Computed values

crystal & theory & remark & result \\
\hline
amorphous Si$_{32.4}$Mg$_{7.1}$O$_{37.5}$N$_{23}$ & a learned potential & - & density 2.661 g/cm³; number density 79.922 atoms/nm³; mean coordination of the cations 4.106 \\
amorphous Ni$_{3}$P & r²SCAN & a learned potential made the glass & density 7.94 g/cm³ \\
amorphous La$_{22.2}$Si$_{14.8}$O$_{63}$ & a learned potential & - & density 4.970 g/cm³; number density 66.368 atoms/nm³; mean coordination of the cations 5.977 \\
amorphous La56Si44 oxynitride with 30% N & a learned potential & - & density 5.061 g/cm³; number density 67.204 atoms/nm³; mean coordination of the cations 5.720 \\
amorphous Si$_{19.9}$B$_{14.8}$Li$_{2.2}$O$_{63.1}$ & r²SCAN+rVV10 & a learned potential made the glass & density 2.18 g/cm³ \\
amorphous Hf70Ta12Zr10La8 oxide & r²SCAN+rVV10 & a learned potential made the glass & density 8.67 g/cm³ \\
amorphous As44S29Se27 & r²SCAN+rVV10 & a learned potential made the glass & density 3.773 g/cm³; Young's modulus 14.260 GPa; mean coordination 2.443; mean bond length 2.363 Å; formation energy -0.044 eV/atom \\
amorphous Hf$_{24.1}$La$_{8.3}$Ba$_{3.6}$O$_{64.1}$ & r²SCAN+rVV10 & a learned potential made the glass & density 8.033 g/cm³; Young's modulus 111.502 GPa; mean coordination of the cations 6.549; mean bond length 2.284 Å; formation energy -3.722 eV/atom \\
amorphous Fe57Co21B17C5 & r²SCAN & a learned potential made the glass & density 7.57 g/cm³ \\
amorphous Sn53Zn24Ga23 oxide & r²SCAN+rVV10 & a learned potential made the glass & density 6.180 g/cm³; Young's modulus 122.547 GPa; mean coordination of the cations 5.199; mean bond length 2.020 Å; formation energy -1.775 eV/atom \\
amorphous Si29As27Ge9Se35 & r²SCAN+rVV10 & a learned potential made the glass & density 3.83 g/cm³ \\
amorphous ITZO (In:Zn:Sn = 70:20:10) & r²SCAN+rVV10 & a learned potential made the glass & density 6.63 g/cm³ \\